Computed values

TiNbCN [P-6m2]
functional: AM05
remark: doubtful: it includes the strain energy of another functional's geometry
formation energy: -0.96 eV atom⁻¹